PBEsol predicts that a neutral As interstitial in wurtzite InAs in P63mc (36-atom cell, As-rich) has a defect formation energy of 2.20 eV.

PBE gives a neutral oxygen vacancy (V_O) in B4 MgO (oxygen-rich, 48 atoms/cell) a defect formation energy of 6.06 eV.

PBEsol gives a neutral Nb vacancy (site 1 of 3) in TaNb3N4 in Pmm2 (32-atom cell, from the pure elements) a defect formation energy of 2.18 eV.

PBE predicts that a neutral As-on-P antisite (site 3 of 5) in a sheet of Ge5SiAsP5 (36-atom cell, from the pure elements) has a defect formation energy of -0.02 eV.